Calculated properties

Task: estimate the r²SCAN result for orthorhombic Ga₂CuAsSe₂ (Cmc2₁, no. 36).
Answer: occupation n_3d per Cu atom 9.8, VBM-referenced center of mass of the occupied Cu 3d partial DOS -2.20 eV, occupation n_4s per Ga atom 1.1, VBM-referenced center of mass of the occupied Ga 4s partial DOS -7.49 eV, occupation n_4p per Ga atom 1.7 and occupation n_4s per As atom 1.6

Task: estimate the r²SCAN+U result for tetragonal VFeMgO₄ (P4₁, no. 76).
Answer: occupation n_3d per Fe atom 5.7, VBM-referenced center of mass of the occupied Fe 3d partial DOS -6.89 eV, occupation n_3d per V atom 3.1, VBM-referenced center of mass of the occupied V 3d partial DOS -2.51 eV, occupation n_2p per O atom 5.2 and VBM-referenced center of mass of the occupied O 2p partial DOS -4.28 eV

Q: What does r²SCAN give for tetragonal Fe₂ScB₂C (I4/mmm, no. 139)?
A: The occupation n_3d per Sc atom is 1.7, the mean energy of the filled scandium 3d states measured from the Fermi level is -3.06 eV, the occupation n_3d per Fe atom is 6.8, the mean energy of the filled iron 3d states measured from the Fermi level is -2.41 eV, the occupation n_2p per B atom is 2.7 and the mean energy of the filled boron 2p states measured from the Fermi level is -4.46 eV.

Q: What does r²SCAN+U give for Fr3Mn2O8 (R-3m)?
A: The occupation n_3d per Mn atom is 4.8, the mean energy of the filled manganese 3d states measured from the Fermi level is -5.62 eV, the occupation n_2p per O atom is 4.7 and the mean energy of the filled oxygen 2p states measured from the Fermi level is -3.68 eV.